DFT results

formula  symmetry  system  functional  calculated minimum direct band gap [eV]
(100) MoNaKO₂F₄ surface  #129  9.0 Å film  PBEsol  1.502
ZrTeSe4  P2/m  sheet, 2 layers  HSE06+D3  1.401